DFT results

Compound & Functional & d_min(adatom–V) at the saddle point of the lowest-energy hopping path [Å] & Height h at the TS of the most favorable hop, above the top atom of the clean surface [Å] & Bader partial charge at the lowest-barrier hop's transition state [e] & Adatom spin moment magnitude (Hirshfeld) at the lowest-barrier hopping saddle point [μB] \\
\hline
single silver atom on the (110) face of vanadium & GGA-PBEsol & 2.58 & 2.15 & -0.39 & 0.00 \\